First-principles data

Compound & Case & Method & Remark & Infrared intensity (per cell, summed over both in-plane directions) [km/mol] \\
\hline
α-cristobalite SiO2(101) with 4.9 single silanols per nm² & band of the O-H stretch of weakly hydrogen-bonded OH bonded to Si (one mode per cell) at the reacting site before the step O-SiMe3* + SiH2(NEt2)2 → O-SiH2(NEt2)* + SiMe3(NEt2) (earlier: SiMe3(NMe2) binds at O-H and loses NMe2 as HNMe2), 1.6 nm² cell & DFT-PBEsol & not checked against measurements; rough, from few k-points & 510 \\